r²SCAN predicts that HfTiNb (space group C2/m) has a density of states at the Fermi level with spin-orbit coupling of 1.21 per eV per atom and a cohesive energy with SOC of 5.62 eV atom⁻¹.

r²SCAN predicts that WPd4 (space group I4/m) has a density of states at the Fermi level with spin-orbit coupling of 0.77 per eV per atom.

r²SCAN gives Mg2Pt2Zn (space group Immm) a density of states at the Fermi level with spin-orbit coupling of 0.28 per eV per atom and a cohesive energy with SOC of 3.79 eV atom⁻¹.

r²SCAN gives SrCa2Pd6Pt3 (space group R-3m) a density of states at the Fermi level with spin-orbit coupling of 0.67 per eV per atom.

r²SCAN predicts that La4Pt3Zn (space group Pmm2) has a density of states at the Fermi level with spin-orbit coupling of 0.76 per eV per atom and a cohesive energy with SOC of 5.05 eV atom⁻¹.

r²SCAN gives Pd3AuB (space group Amm2) a density of states at the Fermi level with spin-orbit coupling of 0.34 per eV per atom.

r²SCAN gives LaYAu2 (space group Amm2) a density of states at the Fermi level with spin-orbit coupling of 0.64 per eV per atom.

r²SCAN gives NiPt6Sn (space group P4/mmm) a density of states at the Fermi level with spin-orbit coupling of 0.83 per eV per atom.

r²SCAN gives CaIrP (space group P213) a density of states at the Fermi level with spin-orbit coupling of 0.19 per eV per atom and a cohesive energy with SOC of 5.07 eV atom⁻¹.

r²SCAN+rVV10 predicts that Sr2CaPd3Sb4 (space group P-4m2) has a density of states at the Fermi level with spin-orbit coupling of 0.47 per eV per atom.

r²SCAN gives Co3Ir (space group Pmm2) a density of states at the Fermi level with spin-orbit coupling of 0.87 per eV per atom and a cohesive energy with SOC of 5.04 eV atom⁻¹.

r²SCAN gives Mg4Rh7Sb6 (space group Im-3m) a density of states at the Fermi level with spin-orbit coupling of 0.27 per eV per atom.

r²SCAN+rVV10 predicts that La2MgBi5 (space group Cmmm) has a density of states at the Fermi level with spin-orbit coupling of 0.58 per eV per atom.

r²SCAN predicts that CuSnSbS4 (space group Imma) has a density of states at the Fermi level with spin-orbit coupling of 0.20 per eV per atom.

r²SCAN gives V2SnC (space group R-3m) a density of states at the Fermi level with spin-orbit coupling of 0.61 per eV per atom.

r²SCAN gives CrPt9Ga2 (space group P4/mmm) a density of states at the Fermi level with spin-orbit coupling of 0.90 per eV per atom.